Calculated properties

interstitial O in a stack of amorphous HfO2 and amorphous SiO2 between TiN(001) electrodes with 1.7 more O per nm², 4.2 Å from the electrode's outer plane at interface 1 (with the amorphous HfO2), in the amorphous HfO2, 8.6×10¹³ per cm² by HSE06 (remark: one site in one model; the defect moves or rebonds away from this site; includes a wider rearrangement of the stack; another form of the defect shifts it differently; only its sign was checked against measurements) -> shift of the metal/oxide barrier for electrons (positive toward higher effective work function) 0.10 eV
Sc-substituted Al site in an a-Al2O3 stack with Mo(110) electrodes on both sides and 6.2 more O per square nanometre, z = 2.4 Å from the electrode's outer plane, interface 1, 5 O coordination, 8.9×10¹³ cm⁻² by PBEsol (remark: one site in one model; only its sign was checked against measurements) -> shift of the metal/oxide barrier for electrons (positive toward higher effective work function) 0.04 eV